Q: What does PBE+D3 give for the (11-20) surface of Al3P2As (P3m1) (9.8 Å film)?
A: The IP is 5.37 eV.

Task: estimate the LDA result for the (112̄0) GeSn surface (R3̄m) (slab thickness 4.3 Å, H-passivated).
Answer: IP 5.08 eV

Q: What does PBEsol give for the (101̄0) cinnabar CdTe surface (film 9.1 angstroms in thickness)?
A: The IP is 5.01 eV.
In the lab, CdTe (F-43m) shows an ionisation energy of 5.8 eV.

Q: What does r²SCAN+D3(BJ)-ATM give for a two-dimensional crystal of Hf₂Se₆Zr (P3̄1m) (4 monolayers)?
A: The IP is 5.90 eV.

Task: estimate the LDA result for silicon substituting for boron in a sheet of BN (1 in every 16 substituted) (remark: doubtful).
Answer: IP 4.59 eV

Task: estimate the r2SCAN result for a sheet of Sn2SSe3 (Pc) (1 layer) (remark: doubtful).
Answer: IP 6.40 eV

Task: estimate the PBEsol result for the (112̄0) CGe₆Si surface (P3m1) (film 9.5 angstroms in thickness).
Answer: IP 4.49 eV

Q: What does HSE06@PBE give for the (112̄0) ClMg₂P surface (P3m1) (film 4.0 angstroms in thickness)?
A: The IP is 5.62 eV.